Computed values

cubic gallium(III) antimonide (space group F-43m), Ga-site Mg in the core of the 90° Ga-core Shockley partial, Burgers vector 1/6⟨112⟩, line along ⟨110⟩, glide plane (111), core structure: glide set, with the double-period reconstruction, one defect per 17.3 Å of line by dielectric-dependent r²SCAN hybrid on r²SCAN geometries (remark: the same calculation in r2SCAN missed its lab check in Si; includes the potential of a charged line, which depends on the cell; an electronic state is unsure) -> binding energy to the dislocation in charge state -1 (positive = attractive) 0.21 eV
one Se atom on suspended monolayer hexagonal BN with a tetravacancy of one N and its three bonded neighbours by r²SCAN+rVV10 (remark: r2SCAN+rVV10 missed the one such barrier measured; bonds of the sheet break open; the top is no saddle, but the path's highest minimum; only between two bound sites, not for getting free; leaving the opening costs more) -> permeation barrier across the sheet relative to the landing site 0.00 eV, penetration barrier relative to the lowest-energy binding site 0.03 eV
Br + Ta(CH3)3Cl2 → HBr + Ta(CH2)(CH3)2Cl2 (abstraction, gas phase) by ωB97X-D3(BJ) -> C–H interatomic distance for the bond that reacts in the first reactant 1.10 Å, MBO(C–H) for the reacting bond in the first reactant 0.93, Hirshfeld charge of Ta in the first reactant 0.68 e, Hirshfeld atomic charge of the carbon at the reaction centre in the first reactant -0.27 e
zinc blende Si0.5Ge0.5, Co dopant on a Si site, an ordered alloy, charge -1, spin 1, about Cs symmetry, nucleus: Si with 4 Ge at 2.39 to 2.41 Å, 3.96 Å from the atom with the most spin by PBEsol on HSE06 geometries -> integrated spin magnetization in the atom's Voronoi volume 0.021 electrons
α-cristobalite SiO2(101) slab with 4.9 single Si–OH groups per square nanometer of surface, reaction O-AlH2(NMe3)* + NH3 → O-AlH(NH2)(NMe3)* + H2 (co-reactant's ligand exchange; following O-H* + AlH3(NMe3) → O-AlH2(NMe3)* + H2; the grafted Al is bonded to one O of the surface), 1.63 nm² cell by r²SCAN+rVV10 -> theoretical E_LUMO − E_HOMO of the thin slab before the step (surface states counted) 5.77 eV, theoretical band gap of the thin slab at the transition state (surface states included) 5.00 eV, theoretical band gap of the thin slab after the reaction step (surface states included, any gas-phase product removed) 5.34 eV
Nb2N (space group P-31m), O trapped at a vacancy of N, the lowest of the inequivalent N sites, O next to 6 Nb by RPBE on rescaled r²SCAN geometries (remark: not checked against measurements; includes the vacancy's move to another kind of site) -> Eb of interstitial O to the vacancy (no ZPE, Eb > 0 for attraction) 1.68 eV, Eb(O–vacancy) for interstitial O (positive = bound, incl. r²SCAN ZPE) 1.68 eV
cubic tungsten mononitride (space group Pm-3m), Pt dopant on a N site, rich limits set by the pure elements or spontaneous vacancies, ignoring other compounds by optB86b-vdW on r²SCAN geometries (remark: not checked against measurements) -> Pt impurity formation energy in the W-rich limit, referenced to bulk Pt 3.18 eV, Pt impurity formation energy in the N-rich limit, referenced to bulk Pt 4.27 eV
Sn_Ga defect near the interface between amorphous HfO2 and the amorphous InGa3Zn2O8 beneath it, 6.3 Å into the amorphous InGa3Zn2O8 from interface 1, at a site bonded to 5 O, Fermi level at the VBM of amorphous InGa3Zn2O8, against grey Sn and α-Ga by DFT-HSE06 (remark: one site in one model; a hybrid's energy for a metal is a doubtful reference; not checked against measurements) -> ΔEf, charge state +1 -1.36 eV
the aqueous cleavage of the Si-N bond of Si(NH2)F2-NHSiH3 (a cluster model of silicon nitride) by F⁻ with NH4⁺, 3 further explicit waters, etchant at 1 mol/L, its parts already together, associative path by ωB97M-V/SMD//B3LYP-D4 (remark: this method missed its lab check) -> fourth transition-state free energy with respect to infinitely separated reactants (hydrogen transfer, 25 °C) -27.4 kJ/mol, G(INT4, adduct) − G(separated reactants) at 25 °C -50.1 kJ/mol, Gibbs free energy of the fifth transition state (Si–N bond cleavage) relative to the separated reactants at 25 °C -21.8 kJ/mol, ΔG of the product complex vs. separated reactants (25 °C) -62.0 kJ/mol
reaction SiOCH3* → CH3O* + Si* on Si-terminated ZrSi2(021) (axes c < a < b) by r²SCAN+rVV10//rev-vdW-DF2 (remark: not checked against measurements) -> energy change of the surface reaction, each species adsorbed on its own -0.42 eV
C-type yttrium(III) oxide, complex of an Al dopant on an Y site and a Si dopant on an Y site, charge 0, spin 1/2, on the Y site with 6 O at a mean 2.28 Å and the Y site with 6 O at a mean 2.28 Å, about C1 symmetry, nucleus: Si with 4 O at 1.66 to 1.69 Å, part of the defect, 3.81 Å from the atom with the most spin by r²SCAN on HSE06 geometries (remark: this charge is never the stable one; the isotropic part lacks core polarization) -> ²⁹Si a_iso -19.2 MHz, A_dip(²⁹Si) (A∥ = A_iso + 2A_dip) -0.70 MHz
SiO2/Si(111) stack, Si atom (bonded to 4 O at 1.59 to 1.64 Å; 4.0 Å from the defect's centre; 2.2 Å into the amorphous SiO2 from the interface) at an O dangling bond (backed by one Si) (charge 0; spin moment 1 μB; 4.2 Å into the amorphous SiO2 from the interface) in a stack by HSE06 ΔSCF (remark: atoms' shifts narrowly missed their lab check; one small model of the interface; the mean of any spin-split line; atoms move off their sites; the defect has rebonded away from its first site; the frozen core made Si's shifts 12% too large in test molecules) -> XPS binding-energy shift of Si 2p from the same atom's defect-free value 0.25 eV
bare W(110) slab, Ta atom (bonded to 5 N, and to 3 W of the surface) of intact adsorbed Ta(NMe2)5, coverage 0.88 per nm² by RPBE ΔSCF on r²SCAN+rVV10 geometries (remark: its lab check passed, but had no case like this; partly dissociated, with a bond stretched by over 18%; its calibration, in a metal, may not carry over; at best metastable, as a reacted form is lower; less sure for a transition metal in a compound) -> Ta 4f7/2 binding energy (referenced to the Fermi level, calibrated to one measured line) 23.68 eV
4H-carborundum, complex of a Si-on-C antisite and a F interstitial, on the quasi-cubic site of C, net spin 0 μB at charge +3 and 1 μB at charge +2 by DD-r²SCAN (remark: one charge is never the lowest (negative U); such barriers missed their lab check, and real ones can be far lower) -> classical thermal barrier for hole capture from the 1D configuration-coordinate model, starting charge state +2 0.07 eV
bare β-Si3N4(0001), reaction ZrCp(NMe2)3 → Zr(C5H5)(NMe2)2* + NMe2* (dissociative adsorption), 1.50 nm² cell by r²SCAN+rVV10 (remark: charges from the smooth valence density) -> total Bader charge of the atoms that came from the gas, at the transition state -0.18 e, total Bader charge of the atoms that came from the gas, with the products adsorbed -0.25 e
amorphous In-Ga-Zn oxide (In:Ga:Zn = 10:1:1), In atom (bonded to 5 O; 3.80 Å from the defect) at an O vacancy holding one H (charge -1; as H on metal; the missing O was bonded to 4 In; nearest metals In at 2.0 Å, In at 2.4 Å, Zn at 2.6 Å, In at 2.8 Å and In at 2.8 Å) by DFT-r2SCAN (remark: such values missed their lab check, which had only other elements; a learned potential made the glass; it may ionize in a larger cell; metals trap two of the electrons, and in HSE06 such forms are almost never as stable as charge +1; includes a lasting rearrangement of the glass) -> C_Q(¹¹⁵In) 194 MHz, quadrupolar asymmetry parameter ηQ 0.40
otherwise clean (10-10)-oriented InN surface, reaction NH2* + H* → NH* + H2(g) (elimination from an adsorbed fragment; the group's H leaves with the other site's H, and its N atom bonds to that site) at two bonded surface atoms (In-NH2 and N-H), 1.61 nm² cell by transition-state theory on r²SCAN+rVV10 (remark: not checked against measurements; a higher saddle may lie on the way; the surface rearranged as it relaxed) -> base-10 logarithm of the barrier-crossing rate constant in s⁻¹ at 400 °C -15.7, base-10 logarithm of the barrier-crossing rate constant in s⁻¹ at 550 °C -10.5, base-10 logarithm of the barrier-crossing rate constant in s⁻¹ at 700 °C -6.8
non-crystalline In–Ga–Zn oxide with [In]:[Ga]:[Zn] = 1:2:1, Ga atom (bonded to 4 O; to 5 O without the defect; 2.38 Å from the defect) at an O vacancy (charge 0; the missing O was bonded to 2 Ga and 2 Zn; nearest metals Ga at 1.3 Å, Zn at 1.8 Å, Zn at 2.0 Å, Ga at 2.4 Å and Ga at 3.2 Å) by DFT-r2SCAN (remark: such values missed their lab check; a learned potential made the glass; includes a lasting rearrangement of the glass) -> C_Q (e²qQ/h) of ⁷¹Ga 27.0 MHz, quadrupolar asymmetry parameter ηQ 0.16
adsorbate-free Al(111) surface, ordered monolayer of the sulfonic acid C12H26O3S (R-SO3H → RSO3* + ½ H2, R = dodecyl), 4.84 molecules per nm², 1 per cell by BEEF-vdW on rev-vdW-DF2 geometries (remark: not checked against measurements) -> work function of the bare surface 4.32 eV
orthorhombic Hf0.5Zr0.5O2 between W(001) electrodes with 6.0 more O per nm², Zr atom (bonded to 6 O at 2.07 to 2.19 Å and 1 F at 2.10 Å; bonded to the added F; 2.9 Å into the orthorhombic Hf0.5Zr0.5O2 from the electrode's outer plane that the polarization points towards) at interstitial F (2.5 Å into the orthorhombic Hf0.5Zr0.5O2 from the electrode's outer plane that the polarization points towards) in a stack by PBEsol ΔSCF on r²SCAN geometries (remark: atoms' shifts narrowly missed their lab check; one small model of the interface; the stack has a lower, rebuilt form; includes a wider rearrangement of the stack; a final state screened by an electron from the metal, up to 1 eV under the poorly screened one; the oxide's binding energies are probably too high) -> ΔEB(Zr 3d) relative to ZrF4 vapor (solid referred to the Fermi level, vapor to the vacuum level) -9.31 eV
orthorhombic zirconium oxide (space group Pca21), Fe interstitial by r²SCAN with HSE06 band edges (remark: a lower state may be missing; a further charge may be stable; the carriers may be the host's own; a charge may not be stable) -> maximum stable charge state, q_max 5 e
CH3CH2I* dissociation to C2H5* and I* on the Ru(0001) surface with 1.9 preadsorbed EtCp ligands per nm², 1.59 nm² cell by RPBE//rev-vdW-DF2 (remark: not checked against measurements) -> energy change of the surface reaction, each species adsorbed on its own -0.54 eV
non-crystalline In–Ga–Zn oxide with [In]:[Ga]:[Zn] = 1:4:1, O atom (bonded to 1 In and 2 Ga; to 1 In and 3 Ga without the defect; 3.19 Å from the defect) at an O vacancy (charge 0; the missing O was bonded to 1 In, 1 Ga and 1 Zn; nearest metals Ga at 1.5 Å, In at 1.6 Å, Zn at 2.2 Å, Ga at 3.3 Å and Ga at 3.6 Å) by HSE06 on r²SCAN geometries (remark: such values missed their lab check; a learned potential made the glass) -> ¹⁷O C_Q 3.70 MHz
amorphous InGaO_x (In/Ga = 2/1), O atom (bonded to 1 In and 2 Ga; 3.05 Å from the defect) at interstitial H (charge -1; as a hydroxyl; nearest metals In at 2.5 Å, In at 2.7 Å, In at 2.7 Å, In at 2.7 Å and In at 2.8 Å) by DFT-r2SCAN (remark: such values missed their lab check; a learned potential made the glass; metals trap two of the electrons, and in HSE06 such forms are almost never as stable as charge +1; includes a lasting rearrangement of the glass) -> ¹⁷O C_Q 4.95 MHz, quadrupolar asymmetry parameter ηQ 0.20